Calculated properties

Formula	Space group	Case	Theory	Remark	Result	measured
ZnTiO3	R3c	in the ZnSnO3 lattice	r2SCANh	-	calculated E_gap 4.2 eV	unstrained ZnTiO3 (R-3): band gap 3.06 eV
K2NaLiS2	P-4m2	-	DFT-r2SCAN	doubtful	hole effective mass mh* harmonically averaged over directions 1.441 mₑ	-
BeZn2OTe2	P63mc	-	DFT-PBEsol	-	softest optical mode frequency at q = 0 (negative if unstable) -64.29 1/cm	-
Heusler ZrPd2Al	-	+1% equibiaxial strain in (001)	DFT-r2SCAN	-	softest optical mode frequency at q = 0 (negative if unstable) 62.71 1/cm	-
Zr2Hf3Ir	R-3m	on the lattice of Zr2Ti3Ir	DFT-r2SCAN	-	out-of-plane (c-axis) ρλ product 13.08 10⁻¹⁶ Ω m²	-
MgZn2Se3	P31m	-	OFR2	-	hole effective mass mh* harmonically averaged over directions 0.391 mₑ	-
MgTaPd6	P4/mmm	-	PET-OMAD-S (machine-learned potential)	-	softest optical mode frequency at q = 0 (negative if unstable) 105.7 1/cm	-
rhombohedral Al4C3	R-3m	-0.5% uniaxial strain along [1-100]	DFT-PBEsol	-	calculated minimum vertical band gap 1.939 eV	-
Ta4Nb2V	Cmmm	-	DFT-r2SCAN	-	calculated E_gap 0.0 eV	-
cubic BaF2	-	initially fluorite-type	RPA@r2SCAN	-	formation energy per atom -4.1 eV atom⁻¹	formation enthalpy -1207.6 kJ/mol (298 K)
YAuO2	R-3m	-	DFT-PBEsol	-	average volume per atom 16 Å³/atom	-
SnTi2CGe2	I-4m2	on the lattice of SnSi2CGe2	DFT-r2SCAN	-	softest optical mode frequency at q = 0 (negative if unstable) 14.14 1/cm	-
Cd2Sn2As2PSb	C2	-	DFT-PBEsol	-	isotropic shear modulus μ (Hill approximation) 23.20 GPa; Young's modulus (Voigt–Reuss–Hill average) 60.79 GPa; maximum phonon frequency at Γ (simulation cell) 311.4 1/cm; mixing energy relative to Cd2Sn2As3Sb and Cd2Sn2P3Sb in the C2 structure -3.223 meV per atom; isotropic Poisson ratio (VRH) 0.310; longitudinal sound speed in the polycrystalline material 3.896 km s⁻¹	-
RhAsSe	P2_13	-0.75% equibiaxial strain in (111)	vdW-DF	-	calculated minimum vertical band gap 1.399 eV	-
Au2P2SeS3	P1	-	r2SCAN+D3(BJ)	-	hole effective mass mh* harmonically averaged over directions 0.737 mₑ; maximum phonon frequency at Γ (simulation cell) 666.7 1/cm; mixing energy relative to AuPS2 and AuPSe2 in the Cm structure 10.02 meV per atom	-
Sr2ZnO3	Pnma	+2% equibiaxial strain in (100)	DFT-PBEsol	-	strain energy per atom 5.132 meV per atom; average in-plane stress (σxx + σyy)/2 (tensile > 0) 2.755 GPa	-
ZnSnBi2	I-42d	-0.75% uniaxial strain along [001]	DFT-r2SCAN	-	average volume per atom 35 Å³/atom	-
MgLiCuZn	F-43m	-	DFT-r2SCAN	without LO-TO splitting	highest optical phonon frequency at Γ 362 1/cm	-
CsScSe2	P-3m1	-	GW (G0W0@HSE06)	-	calculated E_gap 3.1 eV	-
Fe2Pd2Al	R-3m	on the lattice of Fe2Co2Al	DFT (LDA)	-	magnetic moment per atom 0.9 Bohr magnetons per atom	-
TaVSn	Imma	-	r2SCAN+SOC	-	formation energy per atom 0.1 eV atom⁻¹	-
LiGaGeSeS3	P1	-	DFT-HSE06	-	calculated minimum vertical band gap 3.716 eV	-
WC-type MoN	-	shear strain of +2.4% between the [11-20] and [0001] directions	DFT-HSE06	-	DOS within ~0.2 eV of EF 0.444 states/eV per atom; average band velocity magnitude at EF 7.570 10⁵ m/s; strain energy per atom 2.708 meV per atom; shear stress 3.770 GPa	-
MgSiO3	R3c	-	DFT-r2SCAN	-	calculated minimum vertical band gap 6.516 eV	MgSiO3 (enstatite, Pbca): band gap 8.8 eV (300 K, normal-incidence specular reflectance)
YLaO3	R32	-	PET-OMat-S (machine-learned potential)	-	average volume per atom 16 Å³/atom	-
AgIn2BiI6	R3	-	DFT-PBEsol	-	softest optical mode frequency at q = 0 (negative if unstable) 28.21 1/cm; orientationally averaged electronic relative permittivity εr,∞ 8.141; polarization-averaged long-wavelength refractive index 2.853	-
SrYAgSe3	Cmcm	-	r2SCAN-L	-	calculated E_gap 1.7 eV	-
LaCeNi2O6	R32	-	DFT-PBEsol	-	formation energy per atom -2.3 eV atom⁻¹	-
GaAlPSb	P222_1	-	PBEsol+D3(BJ)+SOC	-	polycrystalline shear wave velocity 2.922 km s⁻¹; θD from elastic constants 337.9 K	-
ScAsS2	P1	-	rev-vdW-DF2	-	average volume per atom 23 Å³/atom	-
TaSiC2	R3m	-	DFT (LDA)	-	average volume per atom 12 Å³/atom	-
SrCoF6	R-3m	-	DFT-PBEsol	doubtful	c44 26.46 GPa; isotropic Poisson ratio (VRH) 0.329; longitudinal sound speed in the polycrystalline material 4.620 km s⁻¹; polycrystalline shear wave velocity 2.333 km s⁻¹; θD from elastic constants 339.7 K	-